Computed values

BEEF-vdW predicts that the (010) surface of BaN3Cl (P21/m) (4.4 Å film) has an ionisation energy of 6.8 eV. LDA predicts that a sheet of H2Cd2O3 (P-3m1) (2 layers) has an ionisation energy of 4.0 eV. LDA predicts that tetragonal AGS(110) (slab thickness = 8.0 Å) has an ionisation energy of 6.2 eV. PBEsol gives GeNiO3(0001) (R-3) (slab thickness = 13.6 Å) an ionisation energy of 5.1 eV. r²SCAN+rVV10 predicts that CrGe2LiO6(010) (C2/c) (slab thickness = 8.5 Å) has an ionisation energy of 5.4 eV. HSE06 gives HgMg2Se4Zn(100) (I-42m) (slab thickness = 14.8 Å) an ionisation energy of 6.1 eV. r²SCAN+D3(BJ)-ATM+SOC predicts that BiFrNa2(010) (Pmmn) (slab thickness = 7.6 Å) has an ionisation energy of 2.4 eV. HSE06 predicts that AlLuMgO4(11-20) (R3m) (slab thickness = 6.7 Å) has an ionisation energy of 6.6 eV. PBEsol predicts that In3N2P(100) (Imm2) (slab thickness = 5.6 Å) has an ionisation energy of 5.1 eV. LDA predicts that the (010) surface of GaAl2PSb2 (Cm) (10.5 Å film) has an ionisation energy of 5.1 eV. r²SCAN+D4 gives AgInMg2S4(010) (Cm) (slab thickness = 8.1 Å) an ionisation energy of 5.9 eV. HSE06 predicts that K2MgSnTe4(100) (I-42m) (slab thickness = 8.6 Å) has an ionisation energy of 6.1 eV.